DFT results

According to LAK ΔSCF on r2SCAN geometries, an O atom (neighbours Ga at 1.84 Å (which has 4 O), Zn at 1.91 Å (4 O), Zn at 2.01 Å (3 O); 3.02 Å from the defect) at interstitial H (charge -1; as H on metal; nearest metals Zn at 1.7 Å, Zn at 1.8 Å, Ga at 3.3 Å, In at 3.5 Å and In at 3.6 Å) in low-density amorphous structure of InGaZnO4 at 5.24 grams per cubic centimetre (remark: not checked against measurements; a learned potential made the glass; usually not the lowest form at this charge; includes a lasting rearrangement of the glass; without the cell's charged background, about 0.2 eV higher per unit of positive charge) has an O 1s binding energy relative to the average for oxygen in the defect-free film of 0.24 eV.